Computed values

Crystal	Case	Functional	Remark	Result
amorphous Si3N4 with 4.3 NH2 and 4.3 NH per nm²	reaction N-H* + Hf(NMe2)4 → N-Hf(NMe2)3* + HNMe2 (Hf(NMe2)4 = tetrakis(dimethylamido)hafnium) at a full inhibitor layer of dichlorodimethylsilane (bound by SiMe2Cl2 + H* → SiC2H6Cl* + HCl; 2.6 per nm²), less one molecule per cell,, 1.16 nm² cell	optB88-vdW//r2SCAN+rVV10	not checked against measurements; its edge-sharing tetrahedra may be unusually reactive; one patch of a glass that a learned potential made; the slab has a lower form	transition-state energy (relative to the separated reactants) -0.07 eV; activation barrier (from the adsorbed state) 1.07 eV; shift of the transition-state energy by the inhibitor (inhibited less uninhibited surface, each at its best site) 0.87 eV; reaction energy (from the separated reactants to the adsorbed products) -1.20 eV; reaction energy (from the separated reactants to the separated products) -0.70 eV
pristine W(110)	reaction [C2H5O]* + HfCp(NMe2)3 → NMe2* + [C2H5O]Hf(C5H5)(NMe2)2 (HfCp(NMe2)3 = (cyclopentadienyl)tris(dimethylamido)hafnium) at a full inhibitor layer of ethanol (bound by EtOH → C2H5O* + ½ H2; 6.7 per nm²), less one molecule per cell,, 1.48 nm² surface unit cell	r2SCAN+rVV10	not checked against measurements; a structure isn't fully relaxed; from a constrained structure, not a true saddle; the reference layer relaxed to a lower form	transition-state energy (relative to the separated reactants) 3.18 eV; activation barrier (from the adsorbed state) 3.98 eV
pristine Ru(0001)	reaction CCTBA → C12H9Co2O6* + H* (by C-H scission; CCTBA = dicobalt hexacarbonyl tert-butylacetylene), 1.01 nm² surface unit cell	r2SCAN+rVV10	this method missed its lab check on barriers	transition-state energy (relative to the separated reactants) -7.03 eV
model Ru native oxide: disordered RuO$_{2}$ overlayer on Ru(0001), 3.8 OH per nm²	reaction O-H* + MoOCl4 → O-MoOCl3* + HCl, 1.57 nm² surface unit cell	optB88-vdW//r2SCAN+rVV10	r2SCAN+rVV10 missed its lab check on barriers; its electronic state is in doubt; one patch of a glass that a learned potential made; other bonds change too	transition-state energy (relative to the separated reactants) -1.23 eV
amorphous Ta$_{2}$O$_{5}$ with 4.7×10¹⁴ OH/cm²	reaction O-H* + MoCl5 → O-MoCl4* + HCl at a full inhibitor layer of butanethiol (bound by BuSH + OH* → C4H9S* + H2O; 3.1 per nm²), 1.27 nm² surface unit cell	rev-vdW-DF2//r2SCAN+rVV10	not checked against measurements; from a constrained structure, not a true saddle; one patch of a glass that a learned potential made; other bonds change too; the reference layer relaxed to a lower form; the slab has a lower form	transition-state energy (relative to the separated reactants) 0.06 eV; shift of the transition-state energy by the inhibitor (inhibited less uninhibited surface, each at its best site) 2.01 eV
amorphous SiO$_{2}$ with 4.1×10¹⁴ OH/cm²	reaction O-[C3H9Si]* + SiH(NMe2)3 → O-SiH(NMe2)2* + [C3H9Si]NMe2 (SiH(NMe2)3 = tris(dimethylamino)silane) at a full inhibitor layer of (dimethylamino)trimethylsilane (bound by SiMe3(NMe2) + H* → SiC3H9* + C2H7N; 2.8 per nm²), 1.45 nm² surface unit cell	ωB97M-V//r2SCAN+rVV10	not checked against measurements; one patch of a glass that a learned potential made; the slab has a lower form	transition-state energy (relative to the separated reactants) 1.85 eV; activation barrier (from the adsorbed state) 2.58 eV; reaction energy (from the separated reactants to the adsorbed products) 1.25 eV; reaction energy (from the separated reactants to the separated products) -0.06 eV
amorphous Al$_{2}$O$_{3}$ with 7.2×10¹⁴ OH/cm²	reaction O-H* + Ru(cymene)(chd) → O-Ru(cymene)(chd·H)* (Ru(cymene)(chd) = (1,3-cyclohexadiene)(p-cymene)ruthenium), 1.11 nm² surface unit cell	HSE06-D3(BJ)//r2SCAN+rVV10	r2SCAN+rVV10 missed its lab check on barriers; a lower path may exist; crowded by its periodic images; one patch of a glass that a learned potential made; the saddle may be that of another motion; the slab has a lower form	transition-state energy (relative to the separated reactants) -0.31 eV
amorphous HfO$_{2}$ with 6.7×10¹⁴ OH/cm²	reaction O-H* + HfCpCl3 → O-Hf(C5H5)Cl2* + HCl (HfCpCl3 = trichloro(cyclopentadienyl)hafnium) at a full inhibitor layer of (dimethylamino)trimethylsilane (bound by SiMe3(NMe2) + H* → SiC3H9* + C2H7N; 2.5 per nm²), less one molecule per cell,, 1.19 nm² surface unit cell	ωB97M-V//r2SCAN+rVV10	not checked against measurements; one patch of a glass that a learned potential made	transition-state energy (relative to the separated reactants) -0.06 eV; activation barrier (from the adsorbed state) 1.47 eV; shift of the transition-state energy by the inhibitor (inhibited less uninhibited surface, each at its best site) 1.11 eV; reaction energy (from the separated reactants to the adsorbed products) -0.33 eV; reaction energy (from the separated reactants to the separated products) -0.16 eV
bare Mo(110)	reaction [C2H5O]* + Ru(EtCp)2 → EtCp* + [C2H5O]Ru(EtCp) (Ru(EtCp)2 = bis(ethylcyclopentadienyl)ruthenium) at a full inhibitor layer of ethanol (bound by EtOH → C2H5O* + ½ H2; 5.9 per nm²), 1.54 nm² cell	optB88-vdW//r2SCAN+rVV10	not checked against measurements; a structure isn't fully relaxed; an inhibitor lifts off the surface, over an unknown barrier; from a constrained structure, not a true saddle	transition-state energy (relative to the separated reactants) 4.82 eV; activation barrier (from the adsorbed state) 5.66 eV
pristine Cu(111)	reaction [C4H9S]* + Hf(OiPr)4 → OiPr* + [C4H9S]Hf(OiPr)3 (Hf(OiPr)4 = tetraisopropoxohafnium) at a full inhibitor layer of butanethiol (bound by BuSH → C4H9S* + ½ H2; 6.1 per nm²), less one molecule per cell,, 1.48 nm² surface unit cell	optB88-vdW//r2SCAN+rVV10	not checked against measurements; a higher saddle may lie on the way; a surface atom is drawn up, over an unknown barrier; an inhibitor lifts off the surface, over an unknown barrier; from a constrained structure, not a true saddle; the true top may be higher	transition-state energy (relative to the separated reactants) 1.36 eV; activation barrier (from the adsorbed state) 2.62 eV
amorphous TiO2	reaction Ti-O + NH3 → Ti-NH2 + H-O of one molecule with one Ti-O bond, at one 1.92 Å bond picked for a low transition state, with the attacked Ti bonded to 5 O, and the leaving O to 3 Ti at angles of 105° and 114° to the bond	r2SCAN+rVV10	barely checked against measurements; a learned potential made the glass; other bonds change too; probably about 0.2 eV too low, to judge by coupled cluster on molecules; the search is unsure in glasses with a metal; the attacked bond doesn't fully break	transition-state energy (relative to the free gas and the empty glass) 0.57 eV
bare TiN(100)	reaction [C2H3O2]* + WF6 → F* + [C2H3O2]WF5* at a full inhibitor layer of acetic acid (bound by AcOH → C2H3O2* + ½ H2; 5.6 per nm²), 1.78 nm² cell	rev-vdW-DF2//r2SCAN+rVV10	not checked against measurements; an unconfirmed saddle	transition-state energy (relative to the separated reactants) 0.11 eV
amorphous TiSi2O6	reaction Ti-O + H2O → Ti-OH + H-O of one molecule with one Ti-O bond, mean over 3 typical bonds	r2SCAN+rVV10	barely checked against measurements; a learned potential made the glass; probably about 0.2 eV too low, to judge by coupled cluster on molecules; the search is unsure in glasses with a metal; at some sites the attacked bond doesn't fully break; at some sites a higher saddle may lie on the way	transition-state energy (relative to the free gas and the empty glass) 0.37 eV